Task: estimate the HSE06 on r2SCAN+rVV10 geometries result for a free-standing (001) film of 6 cation layers cut from polar orthorhombic (Pca21) Hf0.5Zr0.5O2 (polar axis c, Hf and Zr in alternate planes, with 2 H2O taken up on each face and 1 × (H⁺ taken off on the positive face and H⁺ added on the negative face) per 26 Å² cell) (remark: not checked against measurements; sensitive to the arrangement of H; the k-mesh can miss a band edge).
Answer: ionisation energy (polarization's positive face) 6.74 eV, ionisation energy (polarization's negative face) 6.08 eV, electron affinity (polarization's positive face) 1.34 eV, electron affinity (polarization's negative face) 0.68 eV and computed band gap (counting any surface states) 5.40 eV